Calculated properties

Q: What does GGA-PBEsol give for chlorine diffusion in bulk face-centered cubic silver (remark: the same calculation in r2SCAN missed its lab check)?
A: The migration energy of the Cl–vacancy pair on Ag sites is 0.84 eV and the migration barrier of the Cl interstitial or interstitialcy is 0.27 eV.